formula & space group & system & method & result \\
\hline
InCl (indium monochloride) & Cmcm, no. 63 & - & a calculation of masses (PBEsol's bands fitted to HSE06's, without spin-orbit coupling) & density of states effective mass for electrons m$_{de}$ with the HSE06 hybrid functional 0.48 m0; HSE06 electron effective mass along the lightest direction 0.18 m0; min[E$_{CB2}$(k) − E$_{CB1}$(k)] for k near the CBM (HSE06) 1.34 eV; assured electron density-of-states effective mass (HSE06) 0.45 m0; HSE06 limited electron DOS mass 0.45 m0 \\
Ca$_3$La$_2$Zn$_5$Se$_4$ & R-3m, no. 166 & pair: Ca La & PET-MAD, in a cluster expansion on structures that the potential relaxed and DFT didn't & disordering temperature from a cluster expansion fitted to a machine-learning potential 2518 K; antisite fraction at 1000 K from an MLIP-based cluster expansion 4.9 %; chemical ordering energy from a cluster expansion fitted to a machine-learning potential 52 meV atom⁻¹ \\
Co$_3$SnN & Pm-3m, no. 221 & - & r²SCAN & D$_{calc}$ 9.03 g cm⁻³; energy above the lowest-energy combination of other phases 115 meV atom⁻¹; cohesive energy (E$_{coh}$) 4.33 eV atom⁻¹; DOS(E$_F$) 0.56 per eV per atom \\
LiHg$_2$TaF$_8$ & P-1, no. 2 & - & HSE06 & magnetic moment per atom 0.0 μ_B/atom \\
CaPtCd & P-62m, no. 189 & - & phonons alone in PBEsol, at 300 K & electron λ$_{mfp}$(300 K) 18.2 nm \\
GaSeCl & P2$_1$/m, no. 11 & - & the Bethe-Salpeter equation (on r2SCAN's bands) & BSE-calculated electron–hole binding energy of the lowest-lying spin-singlet exciton 0.617 eV; energy of the first bright exciton relative to the lowest singlet exciton 440 meV; ΔE$_{ST}$ 289.3 meV \\
Ti$_3$Fe$_4$Os$_2$Si$_3$ & I4/mmm, no. 139 & temperature: 300 & Boltzmann equation in PET-OMat (on a structure that the potential relaxed and DFT didn't) & average lattice thermal conductivity at 300 K from the Boltzmann transport equation with a machine-learned potential 17.20 W m-1 K-1; lattice thermal conductivity along the most conductive direction at 300 K from the Boltzmann transport equation with a machine-learned potential 20.80 W m-1 K-1; MLIP-BTE phonon thermal conductivity at 300 K, minimised over all directions 9.80 W m-1 K-1; ratio of largest to smallest principal lattice thermal conductivity at 300 K from the phonon Boltzmann equation with a machine-learnt potential 2.12; average isotopically pure lattice thermal conductivity at 300 K (BTE, machine-learning potential) 18.00 W m-1 K-1; phonon ⟨Γ/ω⟩ at 300 K (MLIP, BTE) 0.4 % \\
VGa$_3$ & I4/mmm, no. 139 & - & linear response in PBEsol & electron-phonon coupling constant 0.07 \\
Mg$_6$CuHg$_4$ & Ibam, no. 72 & - & r²SCAN & magnetic moment per atom 0.0 μ_B/atom \\
Ba2HfWO7 & Ama2 & - & r2SCAN, of the electrons alone, at long wavelengths & double refraction 0.077; index of refraction (n) 2.081 \\
Dy$_3$Hg$_2$ZnSn$_2$ & Cmcm, no. 63 & - & r²SCAN & atomic volume 24 Å³/atom \\
Na$_4$Mg$_5$Se$_5$Cl$_4$ & I4/mmm, no. 139 & - & HSE06 & calculated smallest direct gap 3.02 eV \\
zirconium tin carbide MAX phase & - & - & r2SCAN, for the best-conducting or the mean polarisation & lowest plasmon energy (best-conducting or mean polarization) 16.25 eV \\
Be$_{10}$P$_2$Se$_7$ & P3m1, no. 156 & - & DD-r2SCANH with spin-orbit coupling & lowest direct band-to-band transition energy minus band gap in DD-r2SCANH 0.87 eV \\
Tl$_2$CdSe$_2$ & Pmc2$_1$, no. 26 & - & r2SCAN+rVV10 & calculated smallest direct gap 0.62 eV \\
LiFe2P2 & I4/mmm & - & GGA-PBEsol & magnetic moment per atom 0.0 μ_B/atom \\